DFT results

crystal & symmetry & theory & result \\
\hline
TiBeB & P63/mmc & r2SCAN & density 3.85 g/cm³; energy above competing phases 99 meV/atom; states at Fermi level 0.44 per eV per atom \\
orthorhombic Tl2AcSr & Amm2 & r2SCAN & density 8.26 g/cm³; cohesive energy 2.87 eV/atom; states at Fermi level 0.67 per eV per atom \\